1. NbV₃Cr₄Al₄ (space group P3̄m1): r²SCAN energy of formation -0.22 eV per atom
2. ScTa₃ (space group Fm3̄m): r²SCAN energy of formation 0.23 eV per atom
3. Rb₃Hg₂ (space group Immm): r²SCAN energy of formation -0.18 eV per atom
4. SrYGaTe₄ (space group Pnma): r²SCAN energy of formation -1.28 eV per atom
5. Li₂MgO₂ (space group I4̄2d): r²SCAN energy of formation -2.20 eV per atom
6. LiCu₄Mg₂₇O₃₂ (space group Pm3̄m): r2SCAN+U+rVV10 energy of formation -2.72 eV per atom
7. Cu₃HfO₅ (space group P2₁): r²SCAN energy of formation -1.74 eV per atom
8. hollandite-type manganese dioxide: r2SCAN+U energy of formation -1.83 eV per atom [experiment: MnO2 (pyrolusite, β, P42/mnm): formation enthalpy = -520.03 kJ/mol]
9. silica (space group Ia3̄): r2SCAN0 energy of formation -3.08 eV per atom [experiment: SiO2 (alpha quartz, P3121): formation enthalpy = -3.1471 eV/atom]
10. Mg3Sb2As4 (space group C2/m): r2SCAN+rVV10 energy of formation -0.29 eV per atom
11. FeRu (space group P6₃/mmc): GGA-PBEsol energy of formation 0.14 eV per atom
12. Mn₃Cu₂ (space group I4/mmm): r²SCAN energy of formation -0.07 eV per atom
13. Sc₂Cr₃Ge₄ (space group Pnma): r²SCAN energy of formation -0.46 eV per atom
14. TiNb₅Mn₉Sn₄Ge (space group I4̄): r²SCAN energy of formation -0.12 eV per atom
15. Bi₂MgHfO₈ (space group Imm2): r2SCAN+rVV10 energy of formation -2.00 eV per atom
16. ScVGe (space group I4/mmm): r²SCAN energy of formation -0.70 eV per atom
17. Pa₂Sn₄O₉ (space group C2/m): r²SCAN energy of formation -2.44 eV per atom
18. Ti₄Mn₆GeSi (space group P3̄m1): GGA-PBEsol energy of formation -0.46 eV per atom
19. Fr4RaSr2CaBi4 (space group Pmn21): r2SCAN+rVV10 energy of formation -0.84 eV per atom
20. CaF2 (space group P6/mmm): r²SCAN energy of formation -3.96 eV per atom [experiment: CaF2 (Fm-3m): formation enthalpy = -1225.2 kJ/mol (298 K)]
21. In₂WO₆ (space group P4₂/mnm): r²SCAN energy of formation -2.04 eV per atom
22. MgBeTe₂ (space group P4₁2₁2): r2SCAN+rVV10 energy of formation -0.66 eV per atom
23. Fe₅Si₃ (space group I4₁/amd): r²SCAN energy of formation -0.20 eV per atom [experiment: Fe5Si3 (P63/mcm): formation enthalpy = -245 kJ/mol (298 K)]
24. Hg₂MnF₆ (space group P2/c): r2SCAN+U+rVV10 energy of formation -2.06 eV per atom
25. Bi₂Co₂O₅ (space group Pba2): r2SCAN+U+rVV10 energy of formation -1.23 eV per atom
26. Ni2InAlO5 (space group Cmcm): r2SCAN+U energy of formation -1.97 eV per atom
27. Ni₂In₂O₅ (space group C2/c): r2SCAN+U energy of formation -1.55 eV per atom
28. Hf₃CdB₄ (space group P3m1): r²SCAN energy of formation -0.81 eV per atom
29. CuGaO3 (space group C2/m): r²SCAN energy of formation -1.28 eV per atom
30. LuCo₃Cr₄O₁₂ (space group Im3̄): r²SCAN energy of formation -2.12 eV per atom
31. Ba₂SrGe₂ (space group Pm): r²SCAN energy of formation -0.66 eV per atom
32. ScAg₃GaBi₃ (space group P3m1): r2SCAN+rVV10 energy of formation -0.17 eV per atom